Computed values

When an O atom (bonded to 3 In and 1 Zn; 3.24 Å from the defect) at an O vacancy with one H 2.0 Å away (charge -1; as H on metal; the missing O was bonded to 3 In; the metals nearest to the vacant site are In at 1.7 Å, In at 1.7 Å, In at 2.2 Å, Ga at 3.6 Å and Ga at 3.6 Å) in amorphous 3:1:2 indium-gallium-zinc oxide is calculated with r²SCAN (remark: such values missed their lab check; a learned potential made the glass; metals trap two of the electrons, and in HSE06 such forms are almost never as stable as charge +1), the ¹⁷O QCC (C_Q) is 1.77 MHz and the asymmetry parameter of the nuclear quadrupole interaction is 0.51.

We ran HISS on an As substitutional on Zn (As(Zn)) in wurtzite zinc monoxide (net spin moment: 0 μB for charge +3, 1 μB for charge +2) (remark: one charge is never the lowest (negative U); from an extrapolated curve; such barriers missed their lab check, and real ones can be far lower) and found that its electron capture barrier Eb (classical, CCD, initial charge state q = +3) is 0.19 eV, its Marcus electron-capture barrier, q = +3 is 0.22 eV and its Marcus hole-capture barrier, q = +2 is 0.21 eV.

When gaseous BH2(SiMe3) (name: (trimethylsilyl)borane) is calculated with binary-encounter-Bethe (BEB) theory on G0W0 levels//ωB97X-D3(BJ) (remark: not checked against measurements), the electron impact energy at maximum σ_ion is 67 eV.

We ran HSE on the Se-Se pair (Se(Si)–Se(Si)) in diamond cubic elemental silicon (charge +1, spin 1/2, about D3d symmetry, nucleus: Si with 4 Si at 2.35 to 2.36 Å, 4.45 Å from the atom with the most spin, mean of 6 alike) (remark: probably depends on the cell's size; sensitive to the k-mesh; rough, as it's sensitive to the k-mesh; the isotropic part lacks core polarization) and found that its A_iso(²⁹Si) is -9.33 MHz and its anisotropic HF interaction constant b for ²⁹Si (defined by A∥ = a + 2b) is 0.05 MHz.

We ran r²SCAN+rVV10 on a shorted capacitor of polar (Pca21) HfO2 (001) between Mo(110) electrodes (8 cation planes thick, bcc Mo strained to fit the film, abrupt single-domain model, polarization counted from cubic fluorite, with 1/2 O added for each outermost cation at its top interface, polarized toward the top interface, planes counted from the interface that the polarization points away from) (remark: not checked against measurements) and found that its layer-resolved density of states at EF for cation layer 7 is 0.0058 per eV per cation and its layer-resolved density of states at EF for cation layer 8 is 0.086 per eV per cation.

We ran HISS on the Al-P pair (Al(Ga)–P(N)) in hexagonal gallium mononitride (net spin moment: 1 μB for charge +1, 0 μB for charge 0) (remark: the pair isn't bound at some charges; from an extrapolated curve; such barriers missed their lab check, and real ones can be far lower) and found that its classical hole-capture energy barrier from the crossing of the configuration-coordinate curves, initial charge 0 is 0.00 eV and its Marcus hole-capture barrier, q = 0 is 0.01 eV.

When a Pb substitutional on Cd (Pb(Cd)) in sphalerite-type cadmium(II) telluride (net spin moment: 1 μB for charge +1, 0 μB for charge 0) is calculated with HSE06 + one-dimensional multiphonon theory (remark: other routes probably dominate; depends on where the coupling is taken; such values missed their lab check badly, and real capture can be far faster), the hole capture cross section by direct multiphonon emission at room temperature for the defect in charge state 0 is 5.1e-19 cm², the hole capture cross section by direct multiphonon emission at 150 K for the defect in charge state 0 is 7.2e-20 cm², the hole capture cross section by direct multiphonon emission at 450 K for the defect in charge state 0 is 1.1e-18 cm², the direct multiphonon hole capture coefficient at room temperature for the defect in charge state 0 is 6.6e-12 cm³/s and the local Arrhenius activation energy of the cross-section for capturing a hole at charge 0, near 300 K is 0.06 eV.

When Co diffusion via vacancies in dinickel silicide in #62 (substitutional on the Ni site, paired with a Ni vacancy, b < a < c setting) is calculated with r²SCAN (remark: this method missed its lab check), the Q at fixed vacancy concentration is 1.26 eV.

When MgZnO2 (Pmc2₁) with 6.25% Nb substitution for Zn (1.3×10²¹ cm⁻³) (ordered alloy phase, periodic dopants in the neutral charge state, undoped r2SCAN lattice vectors, spin-orbit effects omitted) is calculated with TASK on r²SCAN geometries (remark: not checked against measurements), the average energy of the spin-minority Nb d-derived level within the conduction band, referenced to the valence-band maximum is 6.46 eV, the lower band edge of the minority-spin Nb d states inside the conduction band, above EV is 6.16 eV, the E_top of the minority-spin Nb d conduction-band level − E_VBM is 7.57 eV, the electron filling of the minority-spin niobium d level within the conduction band is 0.0 % and the Nb weight of the minority-spin Nb d level in the CB is 62 %.

We ran DLPNO-CCSD(T)/CBS//B3LYP-D4 plus ωB97M-V/SMD solvation on the oxidation of the Si–H bond in the silicon cluster model Si(SiH3)3–H by HO2⁻ in aqueous solution (1 extra explicit H2O, 1 M etchant, multistep oxidation) (remark: this method missed its lab check; the change with temperature is unreliable; with so few waters the barrier may be far off) and found that its log10 of the pseudo-first-order Eyring rate constant per bond in s⁻¹ at 80 °C and 1 mol/L etchant is 1.3.

We ran HSE on an interstitial W atom (W(i)) in ZB gallium monoarsenide (net spin moment: 1 μB for charge +1, 0 μB for charge 0) (remark: such values missed their lab check) and found that its reorganisation energy λ for q = +1, starting at the q = 0 equilibrium geometry is 0.18 eV, its Huang–Rhys factor in charge state +1, starting from the geometry of charge state 0 is 15, its accepting-mode phonon energy ħΩ for charge state +1, along the +1/0 configuration coordinate is 12 meV, its reorganisation energy λ for q = 0, starting at the q = +1 equilibrium geometry is 0.17 eV, its Huang–Rhys factor in charge state 0, starting from the geometry of charge state +1 is 12 and its accepting-mode phonon energy ħΩ for charge state 0, along the +1/0 configuration coordinate is 13 meV.

We ran r²SCAN on a N substitutional on O (N(O)) in α-quartz germanium(IV) oxide in #152 (net spin moment: 1 μB for charge 0, 0 μB for charge -1) and found that its mass-weighted lattice relaxation ΔQ between the 0 and -1 charge states is 2.60 amu^½ Å and its peak atomic displacement for the 0/-1 charge-state pair is 0.16 Å.